DFT results

| formula | space group | functional | plasma energy ħω_p [eV] | rms band velocity at the Fermi level [×10⁵ m/s] | ρ·λ [×10⁻¹⁶ Ω m²] | ω<sub>p</sub>,min [eV] | ħω_p (max) [eV] | product of resistivity and electron mean free path along the most favourable axis [×10⁻¹⁶ Ω m²] |
|---|---|---|---|---|---|---|---|---|
| Au<sub>3</sub>Al<sub>2</sub> | Pnma, No. 62 | DFT-r2SCAN | 4.16 | 7.26 | 21.9 | 3.69 | 4.70 | 18.4 |
| SrRh2Ga2 | P4/nmm | DFT-r2SCAN | 3.58 | 5.08 | 20.4 | 2.43 | 4.03 | 16.2 |
| Ca2Zn2Ge | C2/m | DFT-r2SCAN | 3.00 | 4.53 | 26.1 | 2.27 | 3.64 | 18.4 |
| ZrMn4Si2 | P42/mnm | DFT-r2SCAN | 2.39 | 2.55 | 23.6 | 2.29 | 2.59 | 21.1 |
| Ti<sub>2</sub>PdP<sub>2</sub> | P6<sub>3</sub>/mmc, No. 194 | DFT-r2SCAN | 2.35 | 3.26 | 31.7 | 2.34 | 2.35 | 30.5 |
| UAl<sub>3</sub>C<sub>3</sub> | P6<sub>3</sub>/mmc, No. 194 | DFT-r2SCAN | 2.32 | 3.77 | 35.7 | 0.17 | 2.83 | 23.9 |
| Mn2Co | Pnma | DFT-r2SCAN | 2.13 | 1.80 | 21.4 | 1.96 | 2.40 | 16.7 |
| ZrIr<sub>5</sub>P | P4/mmm, No. 123 | DFT-r2SCAN | 4.93 | 5.73 | 12.7 | 4.48 | 5.13 | 12.2 |
| Sr<sub>6</sub>AlSb<sub>2</sub> | P-62m, No. 189 | r2SCAN+rVV10 | 1.07 | 2.10 | 115 | 1.04 | 1.08 | 114 |
| Sc<sub>5</sub>SiO<sub>5</sub> | C2/m, No. 12 | DFT-r2SCAN | 2.64 | 4.63 | 33.6 | 1.51 | 3.93 | 16.0 |
| La<sub>2</sub>Pd<sub>6</sub>Ga | R-3m, No. 166 | DFT-r2SCAN | 3.81 | 5.43 | 19.8 | 3.24 | 4.75 | 13.7 |
| Y<sub>3</sub>Sn<sub>2</sub> | P4/mbm, No. 127 | DFT-r2SCAN | 2.63 | 3.15 | 23.4 | 1.50 | 3.04 | 17.5 |